Computed values

- tetragonal Ag₂CaGe₂ in I4/mmm: PBEsol lattice constant a 4.2915 Å, lattice constant c 10.7717 Å [experiment: a = 4.33, c = 10.93 Å (ThCr2Si2 type)]
- Li and Ta co-doped wurtzite AlN (12.5% and 12.5% of cation sites, respectively), stress-free, one quasi-random Al36Li6Ta6N48 cell: r2SCAN+rVV10 (remark: not checked against measurements) lattice constant a 3.203 Å, lattice constant c 4.867 Å
- ZrO₂ in the polar orthorhombic Pca2_1 structure with Al replacing 12.5% and Ti replacing 6.25% of the cations, charge-balanced by vacancies on 3.12% of the O sites, stress-free, one quasi-random Zr26Al4Ti2O62 cell: PBEsol (remark: not checked against measurements) lattice constant a 5.241 Å, lattice constant b 4.987 Å, lattice constant c 5.061 Å
- wurtzite AlN with B on 8.33% of the cation sites and La on 8.33% of the cation sites, stress-free, one quasi-random Al40B4La4N48 cell: HSE06 (remark: not checked against measurements) lattice constant a 3.168 Å, lattice constant c 4.971 Å
- Ca and Zr co-doped wurtzite Al₀.₇₅Sc₀.₂₅N (8.33% and 8.33% of cation sites, respectively), stress-free, one quasi-random Al28Sc12Zr4Ca4N48 cell: r2SCAN+rVV10 (remark: not checked against measurements) lattice constant a 3.336 Å, lattice constant c 5.024 Å
- polar orthorhombic (Pca21) ZrO2 with Tb on 6.25% of the cation sites and compensating vacancies on 1.56% of the O sites, stress-free, one quasi-random Zr30Tb2O63 cell: LDA (remark: not checked against measurements) lattice constant a 5.215 Å, lattice constant b 5.041 Å, lattice constant c 5.070 Å
- bulk rock-salt HfN, stress-free: r2SCAN+rVV10 (remark: not checked against measurements) lattice constant a 4.513 Å
- polar orthorhombic HfO₂ (space group 29) with cation-site Ca at 3.12% and compensating O vacancies on 1.56% of the O sublattice, (111) film at +1% biaxial strain, one quasi-random Hf31CaO63 cell: r2SCAN (remark: not checked against measurements) lattice constant a 5.274 Å, lattice constant b 5.056 Å, lattice constant c 5.094 Å
- HfO₂ (Pca2₁) doped with Sn at 6.25% of the cation sublattice, stress-free, one quasi-random Hf30Sn2O64 cell: r2SCAN+rVV10 (remark: not checked against measurements) lattice constant a 5.235 Å, lattice constant b 5.015 Å, lattice constant c 5.046 Å
- polar orthorhombic (Pca21) ZrO2 with Sc on 6.25% of the cation sites and compensating vacancies on 1.56% of the O sites, (001) film at -3% biaxial strain, one quasi-random Zr30Sc2O63 cell: PBEsol (remark: not checked against measurements) lattice constant a 5.089 Å, lattice constant b 4.898 Å, lattice constant c 5.189 Å
- ZrO₂ (Pca2₁) doped with Ce at 6.25% of the cation sublattice, (001) film at -1% biaxial strain, one quasi-random Zr30Ce2O64 cell: r2SCAN (remark: not checked against measurements) lattice constant a 5.252 Å, lattice constant b 5.047 Å, lattice constant c 5.158 Å
- Zn+V co-substituted rocksalt AlN (cation-site fractions: 8.33% Zn, 4.17% V), stress-free, one quasi-random Al42Zn4V2N48 cell: PBEsol (remark: not checked against measurements) lattice constant a 4.076 Å